| Crystal | Symmetry | Theory | Result |
|---|---|---|---|
| Ca2MnPd9 | P4/mmm | r2SCAN | g(EF) 0.74 per eV per atom |
| SrLa3NiCoO8 | Pm | r2SCAN+U | maximum sphere-projected spin moment 1.92 μ_B |